Tl_Si in diamond cubic Si (charge state -1, free-carrier scattering neglected, defect concentration 1 × 10²⁰ cm⁻³) was studied in r2SCAN + T-matrix and Boltzmann transport (remark: this method missed its lab check on dopants that give free carriers), where its mean phonon-defect scattering rate (1 THz) equals 2.1 ns⁻¹, its mean phonon-defect scattering rate (1.5 THz) equals 58 ns⁻¹, its mean phonon-defect scattering rate (2 THz) equals 540 ns⁻¹, its mean phonon-defect scattering rate (3 THz) equals 37 ns⁻¹, its mean phonon-defect scattering rate (4 THz) equals 82 ns⁻¹ and its mean phonon-defect scattering rate (6 THz) equals 100 ns⁻¹.
Within HSE06 (partly with r2SCAN force constants) + T-matrix and Boltzmann transport, Ca_Zn in wurtzite ZnO (neutral point defects, number density 1·10²⁰ cm⁻³) (remark: the same calculation in r2SCAN missed its lab check) is found to have a mean phonon-defect scattering rate (1.5 THz) of 2.7 ns⁻¹, a mean phonon-defect scattering rate (2 THz) of 9.8 ns⁻¹, a mean phonon-defect scattering rate (3 THz) of 30 ns⁻¹ and a mean phonon-defect scattering rate (4 THz) of 13 ns⁻¹.
Within HSE06 (partly with r2SCAN force constants) + T-matrix and Boltzmann transport, Sb on B's site in zinc-blende BP (space group F-43m) (charge +2, no free-carrier scattering, 1e20 defects/cm³) (remark: the same calculation in r2SCAN missed its lab check on dopants that give free carriers; from a small supercell, whose images affect the defect strongly) is found to have a mean phonon-defect scattering rate (1.5 THz) of 0.60 ns⁻¹, a mean phonon-defect scattering rate (2 THz) of 2.5 ns⁻¹, a mean phonon-defect scattering rate (3 THz) of 43 ns⁻¹, a mean phonon-defect scattering rate (4 THz) of 690 ns⁻¹, a mean phonon-defect scattering rate (6 THz) of 65 ns⁻¹ and a mean phonon-defect scattering rate (8 THz) of 110 ns⁻¹.
Pt_Si in 4H-SiC (4H, hexagonal silicon site, +2 charge state, defect density 1e20 cm⁻³, electron-phonon scattering neglected) was studied in r2SCAN + T-matrix and Boltzmann transport (remark: this method missed its lab check on dopants that give free carriers; the defect's scattering is probably a little low), where its mean phonon-defect scattering rate (2 THz) equals 6.3 ns⁻¹, its mean phonon-defect scattering rate (3 THz) equals 370 ns⁻¹, its mean phonon-defect scattering rate (4 THz) equals 270 ns⁻¹, its mean phonon-defect scattering rate (6 THz) equals 58 ns⁻¹, its mean phonon-defect scattering rate (8 THz) equals 63 ns⁻¹ and its mean phonon-defect scattering rate (12 THz) equals 96 ns⁻¹.
Within HSE06 (partly with r2SCAN force constants) + T-matrix and Boltzmann transport, F_As in zinc blende GaAs (space group #216) (neutral, off-site F, vacancy–interstitial-like, defect concentration 1×10²⁰ cm⁻³) (remark: the same calculation in r2SCAN missed its lab check) is found to have a mean phonon-defect scattering rate (0.5 THz) of 0.11 ns⁻¹, a mean phonon-defect scattering rate (1 THz) of 2.2 ns⁻¹, a mean phonon-defect scattering rate (1.5 THz) of 26 ns⁻¹, a mean phonon-defect scattering rate (2 THz) of 61 ns⁻¹, a mean phonon-defect scattering rate (3 THz) of 82 ns⁻¹ and a mean phonon-defect scattering rate (4 THz) of 130 ns⁻¹.
Within PBEsol (partly with r2SCAN force constants) + T-matrix and Boltzmann transport, Cl_O in α-BeO (charge state +1, free-carrier scattering neglected, defect concentration 1 × 10²⁰ cm⁻³) (remark: the same calculation in r2SCAN missed its lab check on dopants that give free carriers; the defect's scattering is probably a little low) is found to have a mean phonon-defect scattering rate (3 THz) of 0.55 ns⁻¹, a mean phonon-defect scattering rate (4 THz) of 2.3 ns⁻¹, a mean phonon-defect scattering rate (6 THz) of 36 ns⁻¹, a mean phonon-defect scattering rate (8 THz) of 170 ns⁻¹, a mean phonon-defect scattering rate (12 THz) of 87 ns⁻¹ and a mean phonon-defect scattering rate (16 THz) of 95 ns⁻¹.
Ru on Ga's site in wurtzite GaN (space group P63mc) (charge +1, no free-carrier scattering, 1e20 defects/cm³) was studied in HSE06 (partly with r2SCAN force constants) + T-matrix and Boltzmann transport (remark: the same calculation in r2SCAN missed its lab check on dopants that give free carriers; the defect's scattering is probably a little low; from a small supercell, whose images affect the defect strongly), where its mean phonon-defect scattering rate (1 THz) equals 0.027 ns⁻¹, its mean phonon-defect scattering rate (1.5 THz) equals 0.17 ns⁻¹, its mean phonon-defect scattering rate (2 THz) equals 0.75 ns⁻¹, its mean phonon-defect scattering rate (3 THz) equals 19 ns⁻¹, its mean phonon-defect scattering rate (4 THz) equals 82 ns⁻¹ and its mean phonon-defect scattering rate (6 THz) equals 35 ns⁻¹.
P_i in alpha-Al2O3 (space group #167) (charge state +3, free-carrier scattering neglected, defect concentration 1 × 10²⁰ cm⁻³) was studied in r2SCAN + T-matrix and Boltzmann transport (remark: this method missed its lab check on dopants that give free carriers; the defect's scattering is probably a little low), where its mean phonon-defect scattering rate (2 THz) equals 1.7 ns⁻¹, its mean phonon-defect scattering rate (3 THz) equals 9.6 ns⁻¹, its mean phonon-defect scattering rate (4 THz) equals 41 ns⁻¹, its mean phonon-defect scattering rate (6 THz) equals 390 ns⁻¹, its mean phonon-defect scattering rate (8 THz) equals 330 ns⁻¹ and its mean phonon-defect scattering rate (12 THz) equals 280 ns⁻¹.
As_i in periclase (MgO) (charge state +3, free-carrier scattering neglected, defect concentration 1 × 10²⁰ cm⁻³) was studied in HSE06 (partly with r2SCAN force constants) + T-matrix and Boltzmann transport (remark: the same calculation in r2SCAN missed its lab check on dopants that give free carriers; the defect's scattering is probably a little low), where its mean phonon-defect scattering rate (2 THz) equals 37 ns⁻¹, its mean phonon-defect scattering rate (3 THz) equals 230 ns⁻¹, its mean phonon-defect scattering rate (4 THz) equals 460 ns⁻¹, its mean phonon-defect scattering rate (6 THz) equals 390 ns⁻¹, its mean phonon-defect scattering rate (8 THz) equals 310 ns⁻¹ and its mean phonon-defect scattering rate (12 THz) equals 370 ns⁻¹.
Within HSE06 (partly with r2SCAN force constants) + T-matrix and Boltzmann transport, S on As's site in cubic BAs (space group F-43m) (charge +1, no free-carrier scattering, 1e20 defects/cm³) (remark: the same calculation in r2SCAN missed its lab check on dopants that give free carriers) is found to have a mean phonon-defect scattering rate (1.5 THz) of 0.075 ns⁻¹, a mean phonon-defect scattering rate (2 THz) of 0.24 ns⁻¹, a mean phonon-defect scattering rate (3 THz) of 1.2 ns⁻¹, a mean phonon-defect scattering rate (4 THz) of 4.9 ns⁻¹, a mean phonon-defect scattering rate (6 THz) of 34 ns⁻¹ and a mean phonon-defect scattering rate (8 THz) of 55 ns⁻¹.
Within r2SCAN + T-matrix and Boltzmann transport, B_Sn in rutile SnO2 (q = -1, B relaxed into a vacancy–B_i-like complex, phonon–electron scattering omitted, n_def = 1 × 10^20 cm^-3) (remark: this method missed its lab check on dopants that give free carriers; the defect's scattering is probably a little low) is found to have a mean phonon-defect scattering rate (1.5 THz) of 4.1 ns⁻¹, a mean phonon-defect scattering rate (2 THz) of 15 ns⁻¹, a mean phonon-defect scattering rate (3 THz) of 100 ns⁻¹, a mean phonon-defect scattering rate (4 THz) of 120 ns⁻¹, a mean phonon-defect scattering rate (6 THz) of 170 ns⁻¹ and a mean phonon-defect scattering rate (8 THz) of 130 ns⁻¹.
Within r2SCAN + T-matrix and Boltzmann transport, N_O in rutile GeO2 (space group #136) (neutral charge state, 1 unpaired electron, defect concentration 1 × 10²⁰ cm⁻³) (remark: this method missed its lab check; leaves out scattering by the defect's spin or reorientation) is found to have a mean phonon-defect scattering rate (1.5 THz) of 0.030 ns⁻¹, a mean phonon-defect scattering rate (2 THz) of 0.092 ns⁻¹, a mean phonon-defect scattering rate (3 THz) of 0.53 ns⁻¹, a mean phonon-defect scattering rate (4 THz) of 3.0 ns⁻¹, a mean phonon-defect scattering rate (6 THz) of 11 ns⁻¹ and a mean phonon-defect scattering rate (8 THz) of 7.0 ns⁻¹.
Hf_Ge in diamond-cubic Ge (neutral, off-site Hf, vacancy–interstitial-like, defect concentration 1×10²⁰ cm⁻³) was studied in PBEsol (partly with r2SCAN force constants) + T-matrix and Boltzmann transport (remark: the same calculation in r2SCAN missed its lab check; rough, as its electronic state depends on the k-points; the host's gap nearly or wholly closes in this functional; rough, as an atom is too loosely held to be harmonic; sensitive to a small gap between the defect's levels), where its mean phonon-defect scattering rate (0.5 THz) equals 32 ns⁻¹, its mean phonon-defect scattering rate (1 THz) equals 33 ns⁻¹, its mean phonon-defect scattering rate (1.5 THz) equals 57 ns⁻¹, its mean phonon-defect scattering rate (2 THz) equals 110 ns⁻¹, its mean phonon-defect scattering rate (3 THz) equals 150 ns⁻¹ and its mean phonon-defect scattering rate (4 THz) equals 130 ns⁻¹.
Interstitial N in C (space group Fd-3m) (neutral, 1 unpaired electron, 1e20 defects/cm³) was studied in HSE06 (partly with r2SCAN force constants) + T-matrix and Boltzmann transport (remark: the same calculation in r2SCAN missed its lab check; leaves out scattering by the defect's spin or reorientation; from a small supercell, whose images affect the defect strongly), where its mean phonon-defect scattering rate (4 THz) equals 0.22 ns⁻¹, its mean phonon-defect scattering rate (6 THz) equals 1.3 ns⁻¹, its mean phonon-defect scattering rate (8 THz) equals 6.0 ns⁻¹, its mean phonon-defect scattering rate (12 THz) equals 78 ns⁻¹, its mean phonon-defect scattering rate (16 THz) equals 130 ns⁻¹ and its mean phonon-defect scattering rate (24 THz) equals 90 ns⁻¹.
Within HSE06 (partly with r2SCAN force constants) + T-matrix and Boltzmann transport, B_Ge in zinc blende Ge0.5Si0.5 (space group #216) (ordered structure, -1 charge state, defect concentration 1×10²⁰ cm⁻³, electron-phonon scattering neglected) (remark: the same calculation in r2SCAN missed its lab check on dopants that give free carriers; the real, disordered material conducts heat much less well) is found to have a mean phonon-defect scattering rate (0.5 THz) of 0.0078 ns⁻¹, a mean phonon-defect scattering rate (1 THz) of 0.13 ns⁻¹, a mean phonon-defect scattering rate (1.5 THz) of 0.68 ns⁻¹, a mean phonon-defect scattering rate (2 THz) of 2.5 ns⁻¹, a mean phonon-defect scattering rate (3 THz) of 26 ns⁻¹ and a mean phonon-defect scattering rate (4 THz) of 84 ns⁻¹.
Within r2SCAN + T-matrix and Boltzmann transport, O on As's site in zinc-blende AlAs (space group F-43m) (charge -1, O relaxed off the site, no free-carrier scattering, 1e20 defects/cm³) (remark: this method missed its lab check on dopants that give free carriers; the defect's scattering is probably a little low) is found to have a mean phonon-defect scattering rate (0.5 THz) of 0.066 ns⁻¹, a mean phonon-defect scattering rate (1 THz) of 1.2 ns⁻¹, a mean phonon-defect scattering rate (1.5 THz) of 7.1 ns⁻¹, a mean phonon-defect scattering rate (2 THz) of 28 ns⁻¹, a mean phonon-defect scattering rate (3 THz) of 73 ns⁻¹ and a mean phonon-defect scattering rate (4 THz) of 110 ns⁻¹.
Within HSE06 (partly with r2SCAN force constants) + T-matrix and Boltzmann transport, Mn_Al in wurtzite AlN (space group #186) (q = -1, S = 5/2, without phonon–carrier scattering, n_def = 1×10²⁰ cm⁻³) (remark: the same calculation in r2SCAN missed its lab check on dopants that give free carriers; the defect's scattering is probably a little low; leaves out scattering by the defect's spin or reorientation) is found to have a mean phonon-defect scattering rate (2 THz) of 0.39 ns⁻¹, a mean phonon-defect scattering rate (3 THz) of 3.2 ns⁻¹, a mean phonon-defect scattering rate (4 THz) of 30 ns⁻¹, a mean phonon-defect scattering rate (6 THz) of 150 ns⁻¹, a mean phonon-defect scattering rate (8 THz) of 80 ns⁻¹ and a mean phonon-defect scattering rate (12 THz) of 90 ns⁻¹.
Within HSE06 (partly with r2SCAN force constants) + T-matrix and Boltzmann transport, As on O's site in beta-Ga2O3 (space group C2/m) (threefold (two tetrahedral Ga neighbors) O site, charge +1, no free-carrier scattering, 1e20 defects/cm³) (remark: the same calculation in r2SCAN missed its lab check on dopants that give free carriers; the defect's scattering is probably a little low; the longest shear waves are probably too slow) is found to have a mean phonon-defect scattering rate (1 THz) of 0.55 ns⁻¹.
Ta_Ga in cubic GaP (neutral charge state, spin moment 2 μB, defect density 1×10²⁰ cm⁻³) was studied in PBEsol (partly with r2SCAN force constants) + T-matrix and Boltzmann transport (remark: the same calculation in r2SCAN missed its lab check; leaves out scattering by the defect's spin or reorientation; from a small supercell, whose images affect the defect strongly), where its mean phonon-defect scattering rate (0.5 THz) equals 0.042 ns⁻¹, its mean phonon-defect scattering rate (1 THz) equals 0.89 ns⁻¹, its mean phonon-defect scattering rate (1.5 THz) equals 9.1 ns⁻¹, its mean phonon-defect scattering rate (2 THz) equals 120 ns⁻¹ and its mean phonon-defect scattering rate (3 THz) equals 57 ns⁻¹.
Within PBEsol (partly with r2SCAN force constants) + T-matrix and Boltzmann transport, P_O in GaInZnO4 (space group #160) (ordered structure, O site coordinated by 3 Ga and 1 Zn, +1 charge state, P relaxed off-center, electron-phonon scattering neglected, defect concentration 1×10²⁰ cm⁻³) (remark: the same calculation in r2SCAN missed its lab check on dopants that give free carriers; the defect's scattering is probably a little low; the real, disordered material conducts heat much less well) is found to have a mean phonon-defect scattering rate (0.5 THz) of 0.050 ns⁻¹, a mean phonon-defect scattering rate (1 THz) of 1.0 ns⁻¹, a mean phonon-defect scattering rate (1.5 THz) of 7.7 ns⁻¹, a mean phonon-defect scattering rate (2 THz) of 60 ns⁻¹, a mean phonon-defect scattering rate (3 THz) of 67 ns⁻¹ and a mean phonon-defect scattering rate (4 THz) of 110 ns⁻¹.
Y_Al in zinc blende AlP (neutral point defects, number density 1·10²⁰ cm⁻³) was studied in r2SCAN + T-matrix and Boltzmann transport (remark: this method missed its lab check), where its mean phonon-defect scattering rate (1 THz) equals 0.82 ns⁻¹, its mean phonon-defect scattering rate (1.5 THz) equals 11 ns⁻¹, its mean phonon-defect scattering rate (2 THz) equals 480 ns⁻¹, its mean phonon-defect scattering rate (3 THz) equals 85 ns⁻¹, its mean phonon-defect scattering rate (4 THz) equals 100 ns⁻¹ and its mean phonon-defect scattering rate (6 THz) equals 74 ns⁻¹.
Zn_In in bixbyite In2O3 (space group #206) (indium site of C2 point symmetry, charge q = -1, scattering from mobile carriers omitted, [defect] = 1 × 10²⁶ m⁻³) was studied in HSE06 (partly with r2SCAN force constants) + T-matrix and Boltzmann transport (remark: the same calculation in r2SCAN missed its lab check on dopants that give free carriers; the defect's scattering is probably a little low), where its mean phonon-defect scattering rate (0.5 THz) equals 0.015 ns⁻¹, its mean phonon-defect scattering rate (1 THz) equals 0.23 ns⁻¹, its mean phonon-defect scattering rate (1.5 THz) equals 1.1 ns⁻¹, its mean phonon-defect scattering rate (2 THz) equals 3.2 ns⁻¹, its mean phonon-defect scattering rate (3 THz) equals 11 ns⁻¹ and its mean phonon-defect scattering rate (4 THz) equals 23 ns⁻¹.